Computed values

1. fcc Ir Σ3(111)[1-10] symmetric tilt GB (coherent twin) with Mg solute, substituting for Ir, 5.21 solute atoms per nm²: PBEsol with spin–orbit coupling + Landauer transport (remark: the same calculation in r2SCAN missed its lab check on pure metals' clean boundaries; may not be converged) specific resistance added to the clean boundary's 0.608 fΩ m², specific resistance 0.745 fΩ m², mean electron reflection probability 57.6 %, Landauer conductance per area 0.7725 ×10¹⁵ S/m²
2. Ti at the Σ5 (310)[001] symmetric tilt boundary in body-centred cubic W, substituting for W, 6.3 solute atoms per nm²: PBEsol with spin–orbit coupling + Landauer transport (remark: the same calculation in r2SCAN missed its lab check on pure metals' clean boundaries; the solute hardly binds there; the solute's site lies off the boundary plane; may not be converged) specific resistance added to the clean boundary's 0.52 fΩ m², specific resistance 1.76 fΩ m², mean electron reflection probability 58.7 %, Landauer conductance per area 0.3330 ×10¹⁵ S/m²
3. Mg at the Σ3(112)[1-10] symmetric tilt GB in fcc Rh, substituting for Rh, 2.83 solute atoms per nm²: PBEsol + Landauer transport (remark: the same calculation in r2SCAN missed its lab check on pure metals' clean boundaries; may not be converged) specific resistance added to the clean boundary's 0.103 fΩ m², specific resistance 0.488 fΩ m², mean electron reflection probability 52.9 %, Landauer conductance per area 1.083 ×10¹⁵ S/m²